Hf3ZrS6Se2 (space group P3m1), neutral Zr-on-Hf antisite (site 3 of 3), 36-atom cell, from the pure elements by SevenNet-0+D3(BJ) (machine-learned potential) → defect formation energy 0.24 eV
ZrNiZn$_{3}$ (space group P$\bar{1}$), cadmium on the zinc site (6-fold site), substituted fraction x = 1/18 by HSE06 → energy of substitution 0.39 eV
Pt$_{8}$Ag (space group I4/mmm), neutral platinum vacancy defect (next to 10 Pt), 27-atom cell, Pt-rich growth conditions by PET-OMat-S (machine-learned potential) → defect formation energy 1.21 eV
ordered Mo$_{0.5}$W$_{0.5}$Ir$_{2}$Al (space group P4/mmm) by r²SCAN-L → average DOS within approximately ±0.4 eV of the Fermi level 0.348 states/eV per atom
Ta$_{2}$Nb$_{5}$, (0001)-oriented slab, parent-cubic {111} orientation, with a thickness of about 13 Å by r²SCAN → average DOS within approximately ±0.2 eV of the Fermi level 1.252 states/eV per atom
ZrNH (space group F-43m), neutral Zr vacancy, 48-atom cell by r²SCAN → average nearest-neighbor outward relaxation at the defect site 0.042 Å, greatest distance moved by any host atom 0.202 Å
HfTe5 (space group Cmcm), Na substituting for Hf, 1 in 6 by HSE06 (remark: doubtful: it includes the strain energy of another functional's geometry) → energy of substitution 3.04 eV
Co$_{2}$AlSi$_{2}$ (space group P$\bar{3}$m1), tin on the silicon site, substituted fraction x = 1/18 by PBEsol → energy of substitution 1.53 eV
In$_{4}$Ga$_{2}$Sb$_{5}$P (space group C2) by r²SCAN+D4+SOC → average DOS within approximately ±0.4 eV of the Fermi level 0.499 states/eV per atom
CaLa2CSn (space group P4/mmm), neutral N interstitial, 30-atom cell, from the pure elements by r²SCAN+SOC → defect formation energy -0.51 eV
HfAsP (space group P4/nmm), (100) face, 10.7-Å-thick slab by TASK (remark: doubtful) → average DOS within approximately ±0.2 eV of the Fermi level 0.347 states/eV per atom
D024 TiPd$_{3}$, niobium on the titanium site (site 1 of 2), substituted fraction x = 1/12 by HSE06 → average DOS within approximately ±0.4 eV of the Fermi level 0.307 states/eV per atom
Ti$_{4}$Al (space group C2/c), tin on the aluminum site, substituted fraction x = 1/6 by HSE06 (remark: doubtful: it includes the strain energy of another functional's geometry) → energy of substitution -0.26 eV
Ba4Te3SeS4 (space group Cm) by HSE06+D3 → atomic volume 32.7 Å³/atom
CaIrPtSi$_{2}$ (space group P4/nmm), (100) face, 8.2-Å-thick slab by PBEsol → average DOS within approximately ±0.2 eV of the Fermi level 0.528 states/eV per atom
Mg3Ga2Si3N8 (space group P-4), neutral Mg-on-Ga antisite (site 2 of 2), 32-atom cell by PBEsol → cell spin magnetic moment 0.965 Bohr magnetons, largest atomic spin magnetic moment 0.091 Bohr magnetons
Sn2Te5 (space group C2/m), (100) surface, 11.7 Å film by HSE06 → ionisation energy 4.98 eV
RuNi (space group P3m1), (11-20) surface, 7.9 Å film by HSE06 → average DOS within approximately ±0.2 eV of the Fermi level 0.780 states/eV per atom
CrAl (space group Imma), (110) face, 3.7-Å-thick slab by LDA (remark: doubtful: it includes the strain energy of another functional's geometry) → E$_{surf}$ 2.67 J m⁻²
Zn2ZrTiSn2O10 (space group Cm) by HSE06 → hole conductivity effective mass (directional harmonic mean) 2.245 m_e, formation energy referenced to the Cm phases of Zn$_{2}$ZrTi$_{3}$O$_{10}$ and Zn$_{2}$ZrSn$_{3}$O$_{10}$ 17.34 meV atom⁻¹
BaYB12 (space group Fm-3m), La substituting for Ba, 1 in 4 by LDA → average DOS within approximately ±0.4 eV of the Fermi level 0.097 states/eV per atom
Ca3Ni2Sn4 (space group C2/m), Sb substituting for Sn (9-fold site), 1 in 16 by r²SCAN+rVV10 → energy of substitution -0.38 eV
ordered WS$_{1.5}$Te$_{0.5}$ (space group P2/m) by MACE-MPA-0+D3(BJ) (machine-learned potential) → formation energy -0.70 eV per atom
IrNiO$_{4}$, (010)-oriented slab, thickness ≈ 12 Å, indexed as {110} in the underlying tetragonal cell, C substituted for the outermost O by PBEsol → mean nearest-neighbour distance 1.872 Å, vertical height h between the lowest and highest atoms 11.81 Å, distance from a substituted site to the nearest host atom in the film 1.833 Å
Hf$_{3}$VN$_{4}$ (space group Pm$\bar{3}$m) by r²SCAN (remark: not the ground state) → average DOS within approximately ±0.4 eV of the Fermi level 0.236 states/eV per atom, electron spin polarization in an energy window around E$_{F}$ 10.28 %, largest atomic spin magnetic moment 1.930 Bohr magnetons
As4S3O (space group P1) by rVV10 (remark: doubtful: the cell and its end members may not have kept one structure) → formation energy referenced to the C2/m phases of AsS and AsO 16.19 meV atom⁻¹
Y2AuCuSi2 (space group P-6m2) by PET-MAD-S 1.6 (machine-learned potential) → atomic volume 19.7 Å³/atom
V2Ni9Ge (space group P4/mmm), neutral V vacancy, 48-atom cell, from the pure elements by MACE-MPA-0 (machine-learned potential) → defect formation energy 1.62 eV
SrNi$_{2}$Sb$_{2}$ (space group P4/nmm), neutral nickel vacancy defect (5-fold site), 30-atom supercell by HSE06 → average DOS within approximately ±0.4 eV of the Fermi level 0.416 states/eV per atom
MnPdNiAu (space group I$\bar{4}$m2), silver on the nickel site, substituted fraction x = 1/8 by vdW-DF2 → average DOS within approximately ±0.4 eV of the Fermi level 0.799 states/eV per atom, electron spin polarization in an energy window around E$_{F}$ 2.25 %, largest atomic spin magnetic moment 3.905 Bohr magnetons
SnPt$_{2}$Se$_{6}$ (space group P$\bar{3}$1m) by LDA → hole conductivity effective mass (directional harmonic mean) 0.717 m_e
W7Mo5 (space group C2/m), (100) surface, 6.7 Å film by PET-OMat-S (machine-learned potential) → E$_{surf}$ 3.02 J m⁻²